crystal, space group, system, theory, remark, result, measured
Sr2SbCl, "P3m1, no. 156", -, PET-OMat-S (machine-learned potential), -, volume per atom 41 Å³ per atom, -
CuF2 (cupric fluoride), "Pbca, no. 61", -, rVV10, not the ground state, ΔH_f -1.6 eV atom⁻¹, CuF2 (P21/c): formation enthalpy -542.7 kJ/mol (298 K)
ordered Hf0.75Zr0.25O2, "P-4m2, no. 115", biaxially strained by -3% in the (001) plane, optB88-vdW, -, calculated E_g (direct) 4.556 eV, -
NbWSSe3, -, 2D form, GGA-PBE, -, density of states N(E) averaged over approximately E_F ± 0.2 eV 0.622 states/eV per atom, -